Calculated properties

one N2 molecule on free-standing single-layer 1H-MoS2 with two S atoms removed, one from each face, from the closest possible pair of sites | r2SCAN+rVV10 (remark: r2SCAN+rVV10 missed its lab check on the few such cases measured; one such state, which may not be the lowest) | ΔE_chem vs free gas -2.41 eV
fluorine-terminated germanium (111) with one Ge-F bond per top-layer atom, etch step (*Ge)GeF3 + H2O(g) → *GeH + GeF3(OH)(g) (H2O breaking the last Ge-Ge back bond; once the site has reacted with 2 F2), 1.25 nm² surface cell | HSE06-D3(BJ)//r2SCAN+rVV10 (remark: not checked against measurements; an adsorbed atom starts beneath the surface; may include the relief of strain in an etched pit; other bonds change too) | E(separated products) − E(separated reactants) 0.03 eV | energy change on forming the adsorbed products from the separated reactants -0.57 eV | desorption energy of the gas-phase product 0.60 eV
gas-phase ligand-exchange reaction Zr(N(CH3)2)4 + Si2H6 → ZrH(N(CH3)2)3 + CH3N(CH3)SiH2SiH3 | ωB97M-V//ωB97X-D3(BJ) (remark: not checked against measurements) | H(products) − H(reactants) at 298 K 49.5 kJ/mol | Gibbs free energy of reaction at 100 °C and 1 bar 43.3 kJ/mol | Gibbs free energy of reaction at 200 °C and 1 bar 40.8 kJ/mol | Gibbs free energy of reaction at 300 °C and 1 bar 38.2 kJ/mol | Gibbs free energy of reaction at 400 °C and 1 bar 35.4 kJ/mol
bare wurtzite ZnO(10-10), ordered monolayer of the carboxylic acid C7HF5O2 (R-COOH → RCOO* + H*, R = pentafluorophenyl, H* on a surface anion), grafting density 2.39 molecules/nm², 2 per simulation cell | optB88-vdW on rev-vdW-DF2 geometries (remark: this kind of calculation missed its lab check; such changes were mostly too negative) | work function shift ΔΦ on coating (vacuum-level step, excluding band bending) -0.12 eV
aluminum nitride (AlN) (P63mc, #186), recoiling Al atom, WZ, PKA coordinated by 4 N, 192 atoms, 0 K, [-0.73 1 -0.27 -0.28] recoil, 43° to a PKA→bonded neighbor vector, impact parameter b = 1.0 Å for N 3.5 Å downrange, single run, E_PKA = 88.7 eV | r2SCAN molecular dynamics | final N_vac(Al) 1 | final N_vac(N) 0.00 | residual misplaced atom count (interstitial, shifted or anti-site) 3 | number of atoms that replaced another atom of the same element 1 | distance between the initial and final positions of the primary knock-on atom (PKA) 3.2 Å
indium aluminum arsenide (In3AlAs4) (P-43m, #215), K_Al center, ordered phase of the alloy | r2SCAN+rVV10 with HSE06 band edges + a polaron self-interaction correction (remark: spin-orbit coupling matters here, and is left out; may be too deep; a charge may not be stable) | (−1/−2) thermodynamic transition level above the valence band edge 0.72 eV | (−1/−2) thermodynamic transition level below the conduction band edge 0.32 eV
ZrCl4/GaN(10-10) with Ga–F capping on every top Ga and N–H capping on every top N, coverage 1.01 × 10¹⁴ cm⁻², molecular state | r2SCAN+rVV10 (remark: at best metastable, as a reacted form is lower in r2SCAN+rVV10) | E_def(surface) 0.23 eV | E(adsorbate in adsorbed geometry) − E(relaxed free adsorbate) 0.76 eV | interaction energy of the strained adsorbate and surface in the distortion/interaction analysis -2.67 eV | nonlocal dispersion component of E_ads -0.48 eV | ΔZPVE upon adsorption 0.03 eV | highest normal-mode wavenumber of the adsorbate in the harmonic approximation 404 cm⁻¹
reaction Ti(N(CH3)2)2Cl2* → Ti(N(CH3)2)Cl2* + N(CH3)2* on Al-terminated Al3Ti(110) precovered with 2.9 CH3CH(CH2)CH3 per nm², surface cell area 1.4 nm² | RPBE//rev-vdW-DF2 (remark: the layer rearranges into a higher form than its reference, and a lower one may exist; the search may have missed a lower arrangement of the layer) | E_TS relative to the gas-phase reactant 3.02 eV | ΔE_a,app (covered − clean), with gas-phase reference states 2.66 eV
CH2CH2OH adsorbed on Mo(110) precovered with 8.9 Cl per nm², 1.12 nm² cell | rev-vdW-DF2 (remark: the layer rearranges into a higher form than its reference, and a lower one may exist) | length of the O–H bond in the adsorbed state 1.00 Å
amorphous In-Ga-Zn oxide (In:Ga:Zn = 3:1:1), In atom (bonded to 4 O; 3.09 Å from the defect) at interstitial H (charge -1; as a hydroxyl; nearest metals Ga at 2.5 Å, In at 2.7 Å, Ga at 2.7 Å, In at 2.9 Å and Ga at 3.1 Å) | DFT-r2SCAN (remark: not checked against measurements; a learned potential made the glass; it may ionize in a larger cell; metals trap two of the electrons, and in HSE06 such forms are almost never as stable as charge +1; includes a lasting rearrangement of the glass; without the cell's charged background, about 0.2 eV higher per unit of positive charge; with the core hole its sign may differ) | initial-state In 1s binding energy relative to the average for indium in the defect-free film -0.14 eV | initial-state In 1s core-level binding energy shift relative to the same atom in the defect-free structure 0.03 eV
ferroelectric orthorhombic HfO2, C_O–La_Hf complex, ground-state structure at each charge state q | DFT-HSE06 (remark: the supercell may bias an open shell's anisotropy; not checked against measurements) | (+1/0) charge transition level above the VBM at -1.5% hydrostatic volume change 3.238 eV | (+1/0) charge transition level above the VBM at +1.5% hydrostatic volume change 3.237 eV | defect level E(+1/0) − E_v, (001) biaxial strain of -2% 2.886 eV | CTL (+1/0) referenced to the valence band edge at -1% strain, uniaxial loading along [100] 3.104 eV
yttrium-doped HfO2 in the polar Pca2_1 phase, Y on 6.25% of cation sites with compensating V_O on 1.56% of O sites, Hf30Y2O63 SQS (one configuration), (001) film strained biaxially by 0%, collective polarization reversal, o-t-o path | DFT (LDA) (remark: not checked against measurements; the tetragonal structure is no minimum here, so the path may pass by others) | ferroelectric switching barrier 63.1 meV per formula unit | ΔE between final and initial polarization states, E_final − E_initial, with dopants kept on their original sites 16.4 meV per formula unit | half the switched polarization along c 51.7 μC cm⁻²
gas-phase reaction Ti(CH3O)Br3 + CH3OH → Ti(CH3O)2Br2 + HBr | ωB97X-D3(BJ) | entropy change from separated reactants to the transition state on the singlet potential energy surface at 298 K and 1 bar -158.9 J/(mol K) | zero-point energy correction to the activation enthalpy from separated reactants (singlet pathway) -11.1 kJ/mol
Ni2Al3 intermetallic (P-3m1, #164), He trapped at a vacancy of Al, lowest in energy of the symmetry-distinct Al sites | PBEsol on rescaled r2SCAN geometries (remark: not checked against measurements; a lower form may have been missed; includes the vacancy's move to another kind of site) | base-10 logarithm of the number of vacancies per host atom needed to bind half of the helium atoms at 100 °C -2.5 | base-10 logarithm of the number of vacancies per host atom needed to bind half of the helium atoms at 400 °C -2.1 | base-10 logarithm of the number of vacancies per host atom needed to bind half of the helium atoms at 800 °C -1.9
reaction AlH3(N(CH3)3)* → AlH2(N(CH3)3)* + H* on Al-terminated RuAl(100) precovered with 3.1 (Cp) per nm², surface cell area 1.61 nm² | rev-vdW-DF2 (remark: this method missed its lab check on clean surfaces' barriers; the clean surface's cell may differ in width) | ΔE_a,app (covered − clean), with gas-phase reference states 1.21 eV
surface-fluorinated monoclinic ZrO2(-111) (F coverage: 18.0 atoms/nm²), reaction Zr(OCH3)2* + F* + CH3OH(g) → Zr(OCH3)3* + HF(g) at a top Zr atom (originally bonded to 6 F; already out on the surface, 6.4 Å from its lattice site), restructured surface, 1.33 nm² supercell | HSE06-D3(BJ)//r2SCAN+rVV10 (remark: not checked against measurements; includes a rearrangement of the surface; the surface has many rebuilt forms, and lower ones may exist; the surface is metastable, as it has a lower form) | reaction energy ΔE for taking up the ligand 0.19 eV
LiF(100), ligand transfer F* + SnCl2 → Cl* + SnFCl, which hands Cl to a top Li atom (originally bonded to 5 F), 1.18 nm² cell | ωB97M-V//r2SCAN+rVV10 (remark: not checked against measurements) | E_ads of the reactant prior to reaction (more negative = stronger binding) -0.99 eV | energy of the separated products relative to the separated reactants, in the most stable surface configuration found 0.50 eV
C on Si's site near the interface of SiO2 on the polar faces of 4H-SiC, 1.3 Å into the amorphous SiO2 from interface 2, the C face, (000-1), of 4H-SiC against SiO2, at a site bonded to 4 O | DFT-HSE06 (remark: one site in one model; includes a wider rearrangement of the stack; involves a charge that breaks a bond of the interface's own; this method missed its lab check) | (0/-2) charge transition level above the VBM of 4H-SiC 2.52 eV | (0/-2) level below E_C of 4H-SiC 0.61 eV | (0/-2) charge transition level above the a-SiO2 VBM 4.82 eV | trap depth below the conduction band of amorphous SiO2, 0/-2 transition 2.65 eV
non-crystalline In–Ga–Zn oxide with [In]:[Ga]:[Zn] = 2:1:3, Ga atom (bonded to 5 O; 3.47 Å from the defect) at interstitial H (charge +1; as a hydroxyl; nearest metals Zn at 2.3 Å, Zn at 2.5 Å, Zn at 2.5 Å, Zn at 2.6 Å and Ga at 2.8 Å) | DFT-r2SCAN (remark: such values missed their lab check; a learned potential made the glass) | gallium-71 quadrupolar coupling C_Q 18.9 MHz | EFG asymmetry parameter η 0.54
Cu2Al3 intermetallic (P-3m1, #164), free-standing 1.16 nm diameter [2-1-10] nanowire, 30 atoms per unit cell, composition Al18Cu12, T = 300 K, transport along the wire axis | DFT-r2SCAN (remark: not checked against measurements; magnetic here, unlike the bulk, perhaps spuriously; functionals differ widely on its moments; another spin state competes) | ballistic electrical conductance for a chemical potential shift of -0.2 eV 8.66 G₀ | ballistic electrical conductance for a chemical potential shift of -0.1 eV 7.78 G₀ | ballistic electrical conductance for a chemical potential shift of +0.1 eV 8.65 G₀ | ballistic electrical conductance for a chemical potential shift of +0.2 eV 8.60 G₀
amorphous InGaZnO4 (a-InGaZnO4), H atom (neighbours Zn at 1.62 Å (which has 4 O), Zn at 1.70 Å (2 O); nearest O at 2.63 and 2.67 Å) at an O vacancy with one H 2.1 Å away (charge -1; as H on metal; the missing O was bonded to 1 Ga and 2 Zn; the metals nearest to the vacant site are Zn at 1.4 Å, Ga at 1.6 Å, Zn at 2.8 Å, Zn at 3.4 Å and Zn at 3.6 Å) | LAK on r2SCAN geometries (remark: such values missed their lab check, which had only other elements; a learned potential made the glass; metals trap two of the electrons, and in HSE06 such forms are almost never as stable as charge +1) | ²H NMR quadrupolar coupling parameter C_Q 0.081 MHz | EFG asymmetry parameter η 0.20
pristine Ir(111) slab, band of the in-plane vibration of H bonded to three Ir (the lower in wavenumber of 2 such; one mode per cell) at the reacting site before the step F* + H* → HF (earlier: HF dissociates at a bond to H), cell area 1.0 nm² | DFT-PBEsol (remark: such values missed their lab check in r2SCAN+rVV10) | harmonic normal-mode frequency 678 cm⁻¹
reaction Cu(CH3CH(CH2)CH3)* + H* → Cu* + CH3CH(CH3)CH3* on Al/Cu-terminated η2-CuAl(001) (axes b < c < a) | r2SCAN+rVV10//rev-vdW-DF2 (remark: this method puts whole depositions too far uphill) | energy change of the surface reaction, each species adsorbed on its own 0.22 eV
the gas-phase abstraction MoO2F2 + SiCl3 → MoO2F + SiCl3F | ωB97M-V//ωB97X-D3(BJ) | Eckart tunneling correction factor for the highest transition state at 100 °C 1 | Eckart tunneling correction factor for the highest transition state at 200 °C 1 | Eckart tunneling correction factor for the highest transition state at 300 °C 1 | Eckart tunneling correction factor for the highest transition state at 400 °C 1
alpha-quartz SiO2 (P3221), C on Si's site next to a vacancy of O, net spin 0 μB at charge 0 and 1 μB at charge -1, in a metastable form at charge 0 | DFT-r2SCAN (remark: it has rearranged away from the named sites) | mass-weighted displacement ΔQ between charge states 0 and -1 3.10 amu^½ Å | largest shift in atomic position between the relaxed 0 and -1 charge states 0.33 Å
C (Fd-3m), Al on C's site next to Al on C's site, charge +1, spin 1/2, about Cs symmetry, nucleus: Al with 6 C at 1.86 to 2.30 Å and 1 Al at 2.19 Å, part of the defect, 1.94 Å from the atom with the most spin | r2SCAN on HSE06 geometries | ²⁷Al nuclear quadrupole coupling constant (NQCC) -12.7 MHz | spin density integrated over the atom's Voronoi cell 0.043 electrons
cleavage of the Si–Si bond in the Si cluster model Si(OH)3-SiH(SiH3)2 by aqueous F⁻, 3 additional explicit H₂O, etchant at 1 mol L⁻¹, associative reaction path | r2SCAN-D4/SMD//B3LYP-D4 (remark: this method missed its lab check) | effective activation Gibbs energy at 25 °C (maximum rise above the lowest preceding minimum, reactants included) 35.2 kJ/mol | lg(k/s⁻¹) per bond from Eyring theory at 25 °C and c(etchant) = 1 mol/L 6.6
zircon-type O4SiZr, Al_Si–Vac_O complex, charge +2, spin 1/2, about C1 symmetry, nucleus: Si with 4 O at 1.61 to 1.68 Å, 3.31 Å from the atom with the most spin | DD-PBE0 on HSE06 geometries (remark: the isotropic part lacks core polarization) | Fermi-contact hyperfine coupling a for silicon-29 1.17 MHz | anisotropic ²⁹Si hyperfine constant b (A∥ = a + 2b) -0.41 MHz
the reaction Sc(MeCp)3(g) + 3 Al(C2H5)3(g) → Al3Sc(s) + 3 cyclo[C(CH2)CHCHCHCH](g) + 9 C2H4(g) + 6 H2(g) | CCSD(T) with measured sublimation enthalpies and rev-vdW-DF2's formation energy of the solid | enthalpy of reaction at 298 K 12.20 eV
shorted FeCAP made of (001)-oriented Pca21 HfO2 and W(110) electrodes, 8 cation planes thick, bcc W strained to fit the film, abrupt single-domain model, polarization counted from cubic fluorite, with 1/2 O added for each outermost cation at its top interface, polarized away from the top interface, planes counted from the interface that the polarization points away from | r2SCAN+rVV10 (remark: not checked against measurements) | layer-resolved density of states at E_F for cation layer 1 0.070 per eV per cation | layer-resolved density of states at E_F for cation layer 2 0.0030 per eV per cation | layer-resolved density of states at E_F for cation layer 3 0.00019 per eV per cation | layer-resolved density of states at E_F for cation layer 4 1.6e-05 per eV per cation | layer-resolved density of states at E_F for cation layer 5 5.1e-05 per eV per cation | layer-resolved density of states at E_F for cation layer 6 0.00063 per eV per cation
HfO4Si (I41/amd, #141), Al_Si–Ti_Hf complex, charge +2, spin 3/2, about C1 symmetry, nucleus: Ti with 7 O at 1.93 to 2.30 Å, part of the defect, 4.64 Å from the atom with the most spin | DD-PBE0 on HSE06 geometries (remark: transition-metal guests' couplings missed their lab check; much of the isotropic part may be the PAW potential's error; the orbital term is left out, and may be large) | ⁴⁷Ti Fermi contact term a_iso 1.59 MHz
amorphous indium-zinc oxide (2:1 In:Zn), O atom (bonded to 3 In and 1 Zn; 3.85 Å from the defect) at interstitial H (charge +1; as a hydroxyl; nearest metals In at 2.7 Å, In at 2.8 Å, Zn at 2.8 Å, In at 2.9 Å and In at 3.1 Å) | LAK on r2SCAN geometries (remark: such values missed their lab check; a learned potential made the glass) | ¹⁷O QCC (C_Q) 1.11 MHz